formula  symmetry  case  functional  remark  specific surface energy [J m⁻²]
GeSiN2O (010)  Cc  film 11.3 angstroms in thickness  PBEsol  -  1.9
Pb2SSe  P4/mmm  (110) surface, 6.0 Å film  MS2  doubtful: it includes the strain energy of another functional's geometry  0.2
Ga2Al3P2As3 (11-20)  R3m  film 4.0 angstroms in thickness  PBEsol  -  0.7
MgCdSSe  P3m1  (11-20) surface, 16.7 Å film  WC  doubtful: it includes the strain energy of another functional's geometry  0.4
KHg2 (110)  Imma  film 6.5 angstroms in thickness  LDA  doubtful: it includes the strain energy of another functional's geometry  0.4
InGaAlAs3 (010)  Imm2  film 6.2 angstroms in thickness  PBEsol  doubtful: it includes the strain energy of another functional's geometry  0.7
CoAg (11-20)  R-3m  film 8.1 angstroms in thickness  PBE  -  1.0
cotunnite-type CaH2  Pnma  (010) surface, 5.4 Å film  PBE  -  0.7
AgTaS3 (110)  Cmcm  film 13.0 angstroms in thickness  PBEsol  -  0.9
In4GaAs2Sb3 (010)  Cm  film 6.7 angstroms in thickness  PBEsol+D3  doubtful: it includes the strain energy of another functional's geometry  0.7
SrSi2  P4332  (001) surface, 6.5 Å film  r2SCAN  -  0.9
TiVGeSi3 (100)  C2  film 8.3 angstroms in thickness  WC  doubtful: it includes the strain energy of another functional's geometry  2.0
PtAgCuZn (110)  Pmm2  film 6.7 angstroms in thickness  optB88-vdW  doubtful: it includes the strain energy of another functional's geometry  1.1
alpha-SnS (010)  -  film 6.0 angstroms in thickness  PET-OMAD-S (machine-learned potential)  -  0.5
NiGa2Se4 (101)  I-42m  film 9.8 angstroms in thickness  PBE  -  0.4
c-BN (110)  -  film 10.2 angstroms in thickness  SevenNet-l3i5 (machine-learned potential)  -  2.2